Simulation summary

crystal, case, functional, remark, average transverse effective charge Z*T of Y [e], average transverse effective charge Z*T of Hf [e], average transverse effective charge Z*T of Zr [e], average transverse effective charge Z*T of O [e]
"tetragonal (P42/nmc) phase of Hf0.5Zr0.5O2 doped with Y on 6.25% of cation sites, with 1.56% of the O sites vacant for charge compensation", "clamped to the polar phase's (001) plane at +1% biaxial strain, in its own lowest orientation, one quasi-random Hf15Zr15Y2O63 cell", r2SCAN+rVV10, "the tetragonal cell is distorted, and is tetragonal only on average", 3.96, 5.21, 5.31, -2.63